Calculated properties

[DFT-r2SCAN] interfacial C at coincident Ru(0001)/w-AlN(000-1) (N-terminated), most stable interstitial site, one solute atom per 0.76 nm², matched at 4:3 surface cells, rotated by 30°, AlN strained by 0.5% and 0.5% (remark: not checked against measurements; an idealized interface, with no sites tried inside the AlN): E_seg relative to an interstitial site in bulk Ru (negative if bound) = -0.72 eV
[DFT-r2SCAN] N at the (21-31) twin boundary in hcp Ru, most stable interstitial site, one solute atom per 0.93 nm² (remark: this method missed its lab check): E_seg relative to an interstitial site in bulk Ru (negative if bound) = -1.70 eV
[DFT-r2SCAN] O at the coincidence interface of Ru(0001) with O-terminated α-quartz SiO2(0001), substituting for Ru 1.7 Å from the interface plane, one solute atom per 0.82 nm², matched at 13:4 surface cells, rotated by 13.9°, SiO2 strained by -0.9% and -0.9% (remark: not checked against measurements; an idealized interface, with no sites tried inside the SiO2): E_seg relative to an interstitial site in bulk Ru (negative if bound) = -2.21 eV
[DFT-PBEsol] B at the coincidence interface of Ru(0001) with Al-terminated α-Al2O3(0001), one solute atom per 0.76 nm², matched at 3:1 surface cells, rotated by 30°, Al2O3 strained by -1.6% and -1.6% (remark: not checked against measurements; an idealized interface, with no sites tried inside the Al2O3; the cell's two interfaces act on each other across the thin layer; a lower structure may exist): impurity segregation energy at the preferred site with respect to an interstitial position in bulk Ru (negative = exothermic) = -0.52 eV
[DFT-r2SCAN] interfacial B at coincident Ru(0001)/3C-SiC(111) (Si-terminated), one solute atom per 0.76 nm², matched at 4:3 surface cells, rotated by 30°, SiC strained by 1.4% and 1.4% (remark: not checked against measurements; an idealized interface, with no sites tried inside the SiC): impurity segregation energy at the preferred site with respect to an interstitial position in bulk Ru (negative = exothermic) = -1.45 eV
[DFT-r2SCAN] N at the coincidence interface of Ru(0001) with N-terminated WC-type TaN(0001), one solute atom per 1.01 nm², matched at 16:13 surface cells, rotated by 13.9°, TaN strained by 2.2% and 2.2% (remark: not checked against measurements; an idealized interface, with no sites tried inside the TaN): impurity segregation energy at the preferred site with respect to an interstitial position in bulk Ru (negative = exothermic) = -0.78 eV
[RPBE] C at the Ru(0001)/TiN(111) coincidence interface with Ti-terminated TiN, one solute atom per 1.01 nm², matched at 16:13 surface cells, rotated by 13.9°, TiN strained by 0.3% and 0.3% (remark: not checked against measurements; an idealized interface, with no sites tried inside the TiN): impurity segregation energy at the preferred site with respect to an interstitial position in bulk Ru (negative = exothermic) = -1.82 eV